First-principles data

Task: estimate the HSE06 result for orthorhombic DyAlO$_{3}$ (remark: 4f levels left out).
Answer: computed direct gap E$_{g}$^dir 7.46 eV and computed E$_{g}$ (with SOC) 7.40 eV

Task: estimate the r2SCAN result for BeAlGeN$_{3}$ in Cmc2$_{1}$.
Answer: bulk modulus 206 GPa

Task: estimate the r²SCAN+rVV10 result for the (110) surface of In2Ga3Sb3As2 in Imm2.
Answer: E$_{surf}$ 0.80 J/m2

Q: What does r2SCAN give for the (100) Li$_{6}$TlSn$_{8}$Br$_{24}$ surface in C2?
A: The E$_{surf}$ is 0.06 J/m2.

Q: What does r2SCAN give for Fe$_{13}$Al in P4/mmm?
A: The mean atomic volume is 11.9 Å³/atom.

Task: estimate the r²SCAN+rVV10 result for B3 O8 Tc1 in P21, monoclinic.
Answer: mass density 2.86 g cm⁻³, E$_{hull}$ (compound itself excluded from the hull) 48 meV/atom and cohesion energy 6.12 eV atom⁻¹

Task: estimate the DD-r²SCANH with spin-orbit coupling result for Zn$_{2}$Be$_{3}$Si$_{5}$N$_{10}$ in I$\bar{4}$.
Answer: computed bandgap energy 5.68 eV

Task: estimate the r2SCAN result for BaY$_{3}$Pt$_{4}$ in Pmmn.
Answer: rigidity modulus 25 GPa and Young modulus 66 GPa